Q: What does DFT (LDA) give for the (001) surface of Hf2ZrMoPb2 (Immm) (22.7 Å film)?
A: The average DOS within approximately ±0.2 eV of the Fermi level is 0.542 states/eV per atom.

Task: estimate the DFT-PBEsol result for TiCaO2Te (No. 156).
Answer: average DOS within approximately ±0.2 eV of the Fermi level 0.262 states/eV per atom

Q: What does DFT-PBEsol give for the (11-20) face of Rh-Co compound RhCo (No. 187) (6.5 Å film)?
A: The average DOS within approximately ±0.2 eV of the Fermi level is 1.483 states/eV per atom, the near-EF spin polarization is -32.18 % and the highest spin magnetic moment among all atomic sites is 1.988 Bohr magnetons.

Task: estimate the DFT-PBEsol result for the (001) face of MnSe (manganese monoselenide) (No. 225) (10.5 Å film) (remark: not the ground state).
Answer: average DOS within approximately ±0.2 eV of the Fermi level 0.591 states/eV per atom, near-EF spin polarization -15.24 % and highest spin magnetic moment among all atomic sites 4.011 Bohr magnetons